According to r2SCAN meta-GGA, Rh diffusing by the vacancy mechanism in WSi2 in I4/mmm (Si-site substitutional–vacancy pair, vacancy also on the Si site) (remark: not checked against measurements; may not be converged with the cell's size) has a solute–vacancy binding energy (positive = attractive) of 0.35 eV.
According to HISS, the point defect Os_Ti in tetragonal SrTiO3 in I4/mcm (net spin moment: 3 μB for charge +1, 2 μB for charge 0) (remark: depends on the cell's size; may include a distortion of the host itself; from an extrapolated curve; such barriers missed their lab check, and real ones can be far lower) has a classical barrier for electron capture at charge state +1 (configuration-coordinate diagram) of 0.00 eV.
According to r2SCAN meta-GGA, an O atom (bonded to 4 In; 2.80 Å from the defect) at interstitial H (charge +1; as a hydroxyl; nearest metals Zn at 2.4 Å, In at 2.6 Å, In at 2.7 Å, In at 2.8 Å and Zn at 2.8 Å) in amorphous In-Zn oxide (In:Zn = 5:1) (remark: such values missed their lab check; a learned potential made the glass) has an electric quadrupole coupling constant C_Q of the O-17 nucleus of 3.87 MHz and an asymmetry ηQ of the quadrupole coupling tensor of 0.66.
At the TASK level, a regular Si-Si bond with added F near the interface of SiO2 on relaxed Si0.25Ge0.75(001) (0.7 Å deep in Si0.25Ge0.75, measured from interface 2) (remark: one site in one model; a metastable level in HSE06; the same calculation in HSE06 missed its lab check) shows a (+1/0) charge transition level above the VBM of Si0.25Ge0.75 of 0.10 eV.
At the RPBE//r2SCAN+rVV10 level, the reaction Zr(NEtMe)4 → Zr(NEtMe)3* + NEtMe* (dissociative adsorption) on bare Si(100), with buckled dimers (p(2×2)) (1.18 nm² cell) (remark: r2SCAN+rVV10 missed its lab check on barriers; a higher saddle may lie on the way; crowded by its periodic images; the saddle covers only a later part of the step; the saddle covers only part of the step) shows a barrier ΔE‡ to the back reaction of 0.22 eV.
According to PBEsol (partly with r2SCAN force constants) + T-matrix, the point defect Si_O in monoclinic Ga2O3 (threefold-coordinated O site with two tetrahedral Ga neighbors, neutral charge state, Si relaxed off-center) (remark: not checked against measurements) has a frequency of the lowest phonon-scattering resonance, sharp or broad, determined from scattering phase shifts of 2.6 THz.
According to r2SCAN on HSE06 geometries, a nearest-neighbor La_Hf–W_Hf pair in HfZrO4 in Pc (polar orthorhombic phase, Hf and Zr in alternate (001) planes, charge -1, spin 1, about C1 symmetry, nucleus: O with 2 Zr at 2.08 to 2.34 Å, 1 W at 2.12 Å, 1 Hf at 2.21 Å and 1 O at 2.39 Å, 2.12 Å from the atom with the most spin) (remark: in a test radical the isotropic part was over 25% off the all-electron value) has an isotropic hyperfine parameter a for ¹⁷O of -1.98 MHz and an anisotropic part b of the ¹⁷O hyperfine interaction (A∥ = a_iso + 2b) of 2.02 MHz.
According to HISS, the point defect W_Al in sapphire (Al2O3) (net spin moment: 0 μB for charge -3, 1 μB for charge -4) (remark: one charge is never the lowest (negative U); an unsure charge correction; a lower state was found) has a mass-weighted atomic displacement between the relaxed -3 and -4 charge states of 9.80 amu^½ Å and a largest single-atom relaxation between charge states -3 and -4 of 1.29 angstrom.
At the r2SCAN with HSE06 band edges level, Bi on Zn's site in zinc-blende ZnS in F-43m (remark: such peaks were too low in GaN) shows a free-to-bound emission peak (radiative hole capture, initial q = 0) of 1.80 eV.
According to harmonic transition-state theory on r2SCAN+rVV10//rev-vdW-DF2, the reaction TiCpCl3* → Ti(cyclo[CCHCHCHCH])Cl3* + H* on Al-terminated Al3Ti(110) precovered with 2.9 CH3CH(CH2)CH3 per nm² (1.4 nm² cell) (remark: the same calculation in rev-vdW-DF2 missed its lab check on clean surfaces' barriers; the layer rearranges into a higher form than its reference, and a lower one may exist; the search may have missed a lower arrangement of the layer; any barrier to entering the layer is left out; may be too fast, as any rise to the separated fragments isn't counted) has a log10 of the reactive sticking probability at 300 °C, assuming no blocking by the layer of -4.4.
According to HSE06 ΔSCF on r2SCAN+rVV10 geometries, a Cl atom (bonded to In of the surface) of reacted Cl2 (split into Cl (on In) and Cl (on As)) on clean In0.5Ga0.5As(110) slab (coverage = 0.69/nm2) (remark: not checked against measurements; the alloy is an ordered stand-in; other products may be lower) has a Cl 2p3/2 core-level shift with respect to Cl bound to another Cl in gaseous Cl2 of -5.46 eV.
At the HSE06 ΔSCF on r2SCAN geometries level, an O atom (of a hydroxyl; neighbours Zn at 1.98 Å (which has 4 O), Zn at 2.12 Å (4 O), Zn at 2.25 Å (3 O); H at 0.994 Å; 0.99 Å from the defect) at interstitial H (charge -1; as a hydroxyl; nearest metals Zn at 2.5 Å, Zn at 2.5 Å, Zn at 2.8 Å, Zn at 2.9 Å and Ga at 3.0 Å) in a-GaZnO (Ga:Zn = 1:5) (remark: a learned potential made the glass; metals trap two of the electrons, and in HSE06 such forms are almost never as stable as charge +1; includes a lasting rearrangement of the glass; without the cell's charged background, about 0.2 eV higher per unit of positive charge) shows an O 1s core-level binding energy shift relative to the O average in the defect-free film of 1.67 eV.
At the HSE06 at r2SCAN's lattice level, C on O's site next to Mg on Hf's site in HfO2 in Pca21 (charge +2, at a 3-fold site of O, C1 symmetry, local vibrational mode: the highest of 3, mainly a stretch of O-C) (remark: its lab check passed, but had no case like this) shows a harmonic vibrational frequency of 1378 cm^-1.
According to r2SCAN meta-GGA, an O vacancy in the near-interface region of SiO2 on strained Si0.75Ge0.25(110) (matched to Si) (within a-SiO2, 4.3 Å beyond interface 1, first shell of 2 Si) (remark: one site in one model; the same calculation in HSE06 missed its lab check) has an effective electron correlation energy, U_eff, of the defect in charge state +1 of -2.03 eV.
At the r2SCAN meta-GGA level, K dissolved in OsAl in Pm-3m (chemical potentials bounded by the elemental phases or spontaneous vacancy formation, competing compounds not considered) (remark: this method missed its lab check) shows a Q (V_Al mechanism, equilibrium, Os-rich, from the most stable site) of 6.85 eV and an activation energy for Al-vacancy-mediated diffusion at equilibrium under Al-rich conditions, referenced to the most stable site of 9.51 eV.
At the HSE06-D3(BJ)//r2SCAN+rVV10 level, the etch step (*N)SiF3 + HF(g) → *NH + SiF4(g) (HF breaking the last Si-N back bond; once the site has reacted with 2 HF; the site also has a dative bond) on β-Si3N4(0001) with 6.0 NH2 and 6.0 NH per nm² (1.50 nm² cell) (remark: not checked against measurements; other bonds change too; the by-product is still bonded; the reference surface relaxed to a lower form) shows a reaction energy before product desorption, relative to the separated reactants of -1.25 eV and an energy of the desorbed gaseous product relative to its adsorbed state of 0.76 eV.